DFT-r2SCAN run on Mg2TaIr3 [No. 65] finished: minimum tantalum–iridium bond distance d_min = 2.64 Å, minimum magnesium–iridium bond distance d_min = 2.70 Å
r2SCAN+rVV10 run on C12H14CdI2N2 [No. 15] finished: minimum nitrogen–hydrogen bond distance d_min = 1.02 Å, minimum hydrogen–carbon bond distance d_min = 1.08 Å, shortest C–C distance = 1.39 Å, minimum nitrogen–cadmium bond distance d_min = 2.28 Å, minimum cadmium–iodine bond distance d_min = 2.81 Å
DFT-r2SCAN run on CaCu6Sn6 [No. 71] finished: minimum copper–tin bond distance d_min = 2.74 Å, minimum calcium–tin bond distance d_min = 3.04 Å
DFT-r2SCAN run on Ni8Ge2P [No. 71] finished: minimum nickel–phosphorus bond distance d_min = 2.13 Å, minimum nickel–germanium bond distance d_min = 2.40 Å, shortest Ni–Ni distance = 2.45 Å
DFT-r2SCAN run on TaRh4Pt7 [No. 2] finished: minimum rhodium–platinum bond distance d_min = 2.72 Å, minimum tantalum–platinum bond distance d_min = 2.72 Å, shortest Pt–Pt distance = 2.73 Å
DFT-r2SCAN run on MnIrAl2 [No. 139] finished: minimum iridium–aluminum bond distance d_min = 2.62 Å, minimum manganese–aluminum bond distance d_min = 2.62 Å
r2SCAN+U+rVV10 run on PbCd2MnCl8 [No. 10] finished: minimum manganese–chlorine bond distance d_min = 2.52 Å, minimum cadmium–chlorine bond distance d_min = 2.64 Å, minimum lead–chlorine bond distance d_min = 2.85 Å
DFT-r2SCAN run on Sr2Ag3 [No. 63] finished: shortest Ag–Ag distance = 2.72 Å, minimum strontium–silver bond distance d_min = 3.24 Å
DFT-r2SCAN run on MgZn2S3 [No. 44] finished: minimum zinc–sulfur bond distance d_min = 2.34 Å, minimum magnesium–sulfur bond distance d_min = 2.43 Å
r2SCAN+rVV10 run on FrLiHgPo2 [Cmme] finished: minimum mercury–polonium bond distance d_min = 2.72 Å, minimum lithium–polonium bond distance d_min = 2.94 Å, minimum francium–polonium bond distance d_min = 4.07 Å
DFT-r2SCAN run on Mn5Sb [No. 65] finished: shortest Mn–Mn distance = 2.67 Å, minimum manganese–antimony bond distance d_min = 2.84 Å
DFT-r2SCAN run on CsRbAl2F8 [No. 148] finished: minimum aluminum–fluorine bond distance d_min = 1.68 Å, minimum rubidium–fluorine bond distance d_min = 2.90 Å, minimum cesium–fluorine bond distance d_min = 3.03 Å
DFT-r2SCAN run on Ni2CuAu [I-4m2] finished: minimum nickel–gold bond distance d_min = 2.60 Å, minimum nickel–copper bond distance d_min = 2.60 Å, shortest Ni–Ni distance = 2.60 Å
r2SCAN+rVV10 run on Na2HgIn2Br6 [No. 12] finished: minimum indium–bromine bond distance d_min = 2.59 Å, minimum sodium–bromine bond distance d_min = 2.89 Å, minimum mercury–indium bond distance d_min = 3.64 Å
r2SCAN+rVV10 run on La6BiSb5 [No. 12] finished: minimum lanthanum–antimony bond distance d_min = 3.25 Å, minimum lanthanum–bismuth bond distance d_min = 3.30 Å
DFT-r2SCAN run on Ba3Rh2Hg2 [No. 12] finished: shortest Rh–Rh distance = 2.51 Å, minimum rhodium–mercury bond distance d_min = 2.74 Å, minimum barium–rhodium bond distance d_min = 3.16 Å